Ca2Ir2InSn3 in Cm, monoclinic by r2SCAN meta-GGA => first-neighbor distance r(Ir–Sn) 2.71 Å, first-neighbor distance r(Ir–In) 2.77 Å, first-neighbor distance r(Ca–Ir) 3.01 Å
Mo2O3F in Cmcm, orthorhombic by r²SCAN+U => average Bader volume of Mo 11.9 Å3, average Bader volume of O 12.7 Å3, average Bader volume of F 11.6 Å3